Calculated properties

Task: estimate the r2SCAN on HSE06 geometries result for Al on Y's site in cubic Y2O3 (Ia-3) (charge -1, spin 1/2, on the Y site with 6 O at a mean 2.28 Å, about C1 symmetry, nucleus: O with 4 Y at 2.22 to 2.31 Å, 4.2 Å from the atom with the most spin).
Answer: ¹⁷O CQ -1.03 MHz and Voronoi atomic spin population ρ 0.066 electrons

Q: What does r2SCAN on HSE06 geometries give for a nearest-neighbor Li_Zn–N_O pair in wurtzite zinc oxide (#186) (charge -1, spin 1/2, about C3v symmetry, nucleus: O with 4 Zn at 1.96 to 2.02 Å, 3.07 Å from the atom with the most spin, mean of 3 alike)?
A: The ¹⁷O CQ is 0.38 MHz and the Voronoi atomic spin population ρ is 0.025 electrons.

Q: What does HSE06 give for a nearest-neighbor Ca_Al–Zr_Al pair in sapphire (aluminum oxide) (charge -1, spin 1/2, about C3 symmetry, nucleus: O with 3 Al at 1.82 to 1.97 Å and 1 Zr at 2.08 Å, 2.08 Å from the atom with the most spin, mean of 3 alike) (remark: the sign means little, as η is near 1)?
A: The ¹⁷O CQ is 2.70 MHz and the asymmetry parameter η is 0.90.

Q: What does r2SCAN on HSE06 geometries give for a nearest-neighbor Al_Hf–V_O pair in ferroelectric orthorhombic hafnia (charge 0, spin 1/2, on the O site with 4 Hf at a mean 2.18 Å, about C1 symmetry, nucleus: O with 3 Hf at 2.04 to 2.15 Å, 5.09 Å from the atom with the most spin) (remark: the electron may be partly the host's own)?
A: The ¹⁷O CQ is 1.97 MHz and the Voronoi atomic spin population ρ is 0.013 electrons.